Simulation summary

Within OFR2, a substitutional tantalum impurity at the titanium site in titanium niobium germanide Ti3Nb2Ge3 (P63/mcm) (1 in 12) is found to have an electronic density of states near the Fermi level (within about 0.4 eV) of 0.723 states/eV per atom.

Within HSE06, a neutral aluminum-site vacancy (12-fold site) in Ca-Mn-Al compound CaMn4Al8 (Immm) (26-atom cell) is found to have an electronic density of states near the Fermi level (within about 0.4 eV) of 0.376 states/eV per atom, a spin polarization near EF of -35.48 %, a total spin magnetic moment of the cell of 25.91 Bohr magnetons and a maximum local spin moment of 3.630 Bohr magnetons.

Within r2SCAN, the Zr-Pd-Al compound Zr2Pd9Al (P4/mmm) is found to have an electronic density of states near the Fermi level (within about 0.4 eV) of 0.300 states/eV per atom.

BaNiGa2 (P21/m) was studied in PET-OMat-S (machine-learned potential), where its mean atomic volume equals 22.5 A^3/atom.